Calculated properties

gibbsite Al(OH)3 (space group P21/c) by r2SCAN+rVV10 => slope of Eg versus pressure 87.3 meV/GPa, computed ∂Eg/∂(ln V) -5.40 eV, computed change in the smallest direct energy gap per unit volumetric strain -5.04 eV, bulk modulus 61.9 GPa; vs experimental value: Al(OH)3 (phase not stated): bulk modulus 49 GPa
In2S3SeZn (space group #1) by r2SCAN+rVV10 => slope of Eg versus pressure 24.2 meV/GPa, computed ∂Eg/∂(ln V) -0.99 eV, computed change in the smallest direct energy gap per unit volumetric strain -0.99 eV, bulk modulus 40.8 GPa